Computed values

polar o-phase (Pca21) Hf0.5Zr0.5O2 (001) film with 6 layers of metal ions and vacuum on both sides, polar c axis, alternating Hf and Zr planes, 1×2 supercell, 1 OH⁻ adsorbed on the positive surface and 1 H⁺ on the negative surface per 53 Å² cell by r2SCAN+rVV10 (remark: the same calculation in HSE06 missed its lab check; sensitive to the arrangement of H; the k-mesh can miss a band edge) -> ionisation energy (from the bulk band edge, polarization's positive face) 8.07 eV, ionisation energy (from the bulk band edge, polarization's negative face) 7.03 eV
(001)-oriented silicon with a clean 2×1 surface, reaction SbH3(g) → SbH2* + H* (dissociative adsorption) at facing atoms of two dimer rows (bare Si and bare Si), 2.36 nm² supercell by RPBE//r2SCAN+rVV10 (remark: not checked against measurements; a state with two lone dangling bonds may have a lower, spin-polarized form) -> reaction energy (from the separated reactants to the product) -1.60 eV
bare Cu(111) slab, butanoic acid adsorbed, 0.88 nm² supercell by r2SCAN+rVV10 -> change in the cell's dipole moment on adsorption (positive if its positive end points outward) 0.53 e Å, change in work function on adsorption -1.08 eV, zero-point correction to the adsorption energy 0.00 eV, harmonic entropy of adsorption (250 °C, 1 bar) -165 J/(mol K)
aqueous oxidation of the Ge-H bond of GeH(GeH3)2-H (a cluster model of germanium) by H2O2 with HCl, 3 extra explicit H2O, preassociated etchant at 1 mol/L, concerted oxidation by ωB97M-V/C-PCM//B3LYP-D4 (remark: this method missed its lab check; B3LYP-D4 and ωB97M-V disagree, so the saddle may be misplaced; ωB97M-V's barriers for Ge and SiGe are far above those from measured etch rates) -> Gibbs energy barrier at 25 °C (largest rise from the reactants or any minimum reached first) 133.8 kJ/mol, log10 of the Eyring rate per bond in s⁻¹ (25 °C, 1 mol/L of preassociated etchant) -10.7